According to PBEsol, α-GeTe in R3m (-1.6% biaxial strain in the (10-10) plane) (remark: without LO-TO splitting) has a highest phonon wavenumber at q = 0 (without LO–TO splitting) of 123 1/cm. Experimentally, unstrained GeTe (rhombohedral, R3m) has a highest zone-centre phonon of 122 cm⁻¹ (A1 mode, Raman).
According to PBEsol, NiCu₂Al₃ in P-3m1, No. 164 (remark: without LO-TO splitting) has a highest phonon wavenumber at q = 0 (without LO–TO splitting) of 335 1/cm.
According to PET-MAD-S 1.6 (machine-learned potential), Ta₂TiCo₉ in P-3m1, No. 164 ((0001) in-plane biaxial strain of +3%, no out-of-plane cell relaxation) (remark: without LO-TO splitting) has a highest phonon wavenumber at q = 0 (without LO–TO splitting) of 263 1/cm.
According to r²SCAN, LiMgLaPd2 in I-4m2 (-0.8% uniaxial strain along [100]) (remark: without LO-TO splitting) has a highest phonon wavenumber at q = 0 (without LO–TO splitting) of 383 1/cm.
At the PET-OMAD-S+D3(BJ) (machine-learned potential) level, SbOCl₂Br in C2/m, No. 12 (remark: without LO-TO splitting) shows a highest phonon wavenumber at q = 0 (without LO–TO splitting) of 746 1/cm.
According to r²SCAN, Y₃LuO₆ in P3m1, No. 156 (remark: without LO-TO splitting) has a highest phonon wavenumber at q = 0 (without LO–TO splitting) of 563 1/cm.
According to PBEsol, Ru₂NiPtO₈ in Immm, No. 71 (remark: without LO-TO splitting) has a highest phonon wavenumber at q = 0 (without LO–TO splitting) of 738 1/cm.
At the PET-OMAD-S (machine-learned potential) level, BaPtTe in P6₃/mmc, No. 194 (remark: without LO-TO splitting) shows a highest phonon wavenumber at q = 0 (without LO–TO splitting) of 153 1/cm.
At the PBEsol level, SrCu2SiS4 in I-42m (+2.4% biaxial strain in the (001) plane) (remark: without LO-TO splitting) shows a highest phonon wavenumber at q = 0 (without LO–TO splitting) of 507 1/cm.
At the Stillinger-Weber (force field) level, Zn2Cd2Se3Te in Pm (remark: without LO-TO splitting) shows a highest phonon wavenumber at q = 0 (without LO–TO splitting) of 309 1/cm.
According to HSE06, TlAl₃P₄ in P3m1, No. 156 (remark: without LO-TO splitting) has a highest phonon wavenumber at q = 0 (without LO–TO splitting) of 462 1/cm.
According to r²SCAN, Y₂Pd₄SnSi₃ in Amm2, No. 38 (using the Y₂Mn₄SnSi₃ cell parameters) (remark: without LO-TO splitting) has a highest phonon wavenumber at q = 0 (without LO–TO splitting) of 417 1/cm.